{"formula": "zinc-blende BN", "case": "copper-for-boron substitution, charge -1, spin 1/2, about Cs symmetry, nucleus: B with 4 N at 1.51 to 1.59 Å, 2.58 Å from the atom with the most spin, mean of 2 alike, the lower in isotropic coupling's size of 2 such", "xc": "PBEsol on HSE06 geometries", "¹¹B isotropic HFCC [MHz]": -2.26, "dipolar hyperfine coupling T of ¹¹B (A∥ = a_iso + 2T) [MHz]": 0.94, "¹¹B quadrupolar coupling constant C_Q [MHz]": -0.55, "local spin population from Voronoi analysis [electrons]": 0.003}